First-principles data

* ZrSi$_2$/Si (110), with interfacial Er: r²SCAN interfacial energy 0.488 J m⁻²